formula & space group & case & functional & result \\
\hline
MnTl4S3 & P3m1 & - & r2SCAN, by a search for non-collinear orders & total magnetic moment allowing for noncollinear order 0.00 μB per formula unit \\
TiMnH4 & P4/mmm & - & DFT (PBEsol) & density 4.81 g/cc; Fermi-level density of states 0.31 per eV per atom \\
NiLuAs & P63/mmc & - & r2SCAN meta-GGA & modulus of elasticity in shear 63 GPa; Young's modulus E 162 GPa \\
InSc2KTe4 & C2/m & - & HSEsol & calculated minimum direct energy gap 1.17 eV; density 5.12 g/cc; E_hull (compound itself excluded from the hull) 14 meV per atom \\
Zn2Ni3TeO8 & R-3m & - & r2SCAN+U & heat of formation -1.41 eV atom⁻¹ \\
HgRbCs2F5 & Pmm2 & - & DFT (PBEsol) & heat of formation -2.28 eV atom⁻¹ \\
CuLuSe2 & P21/c & start: HSE06 & GW (G0W0 from HSE06) & calculated band gap 2.04 eV \\
TaPa3Sb5 & P63/mcm & - & r2SCAN+rVV10 & heat of formation -0.55 eV atom⁻¹ \\
SnIrU & P-62m & - & r2SCAN meta-GGA & heat of formation -0.67 eV atom⁻¹ \\
SiBrCl2 & C2/m & - & r2SCAN+D4 & magnetic moment 0.00 μB per atom \\
Li2HfBr6 & P-31m & - & r2SCAN+rVV10 & magnetic moment 0.00 μB per atom \\
Cd6Hg3S8 & C2 & - & r2SCAN+rVV10 & heat of formation -0.59 eV atom⁻¹ \\